First-principles data

Task: estimate the rev-vdW-DF2 result for CO2* on Al-terminated Ni2Al3(10-11).
Answer: shortest O–Al bond length between adsorbate and surface 1.90 angstrom, shortest C–Al bond length between adsorbate and surface 2.03 angstrom and O–C bond length in the adsorbate 1.31 angstrom

Task: estimate the rev-vdW-DF2 result for CF3C(O)CC(CF3)O adsorbed on Al/Cu-terminated θ-CuAl2 (101) slab.
Answer: shortest O–Al bond length between adsorbate and surface 1.79 angstrom, shortest C–Al bond length between adsorbate and surface 1.98 angstrom, shortest C–Cu bond length between adsorbate and surface 2.18 angstrom, d_max(O-C) within the adsorbate 1.51 angstrom, d_max(C-C) within the adsorbate 1.52 angstrom and d_max(C-F) within the adsorbate 1.36 angstrom

Q: What does rev-vdW-DF2 give for COOH adsorbed on η2-CuAl(001) terminated by Al and Cu (axes b < c < a)?
A: The shortest O–Al bond length between adsorbate and surface is 1.90 angstrom, the shortest C–Al bond length between adsorbate and surface is 2.07 angstrom, the d_max(O-C) within the adsorbate is 1.33 angstrom and the O–H bond length in the adsorbate is 0.99 angstrom.